formula; space group; method; mean atomic volume [A^3/atom]
orthorhombic GaSc2AlN4; Pmmm; r²SCAN; 10.3
tetragonal NiCu2; I4/mmm; LDA; 10.5